Compound, Symmetry, System, Method, Remark, Result
Zr30PO12N30, P1, no spin, r2SCAN, -, formation energy from the elements -2.18 eV per atom
Ca4ZrTi3Ge4O20, P-1, -, r2SCAN, -, formation energy from the elements -2.89 eV per atom
AuCu II(011), -, -, r2SCAN, -, work function Φ 4.79 eV
SmBi2O4Br, P4/mmm, -, HSE06, 4f levels left out, computed band gap 2.15 eV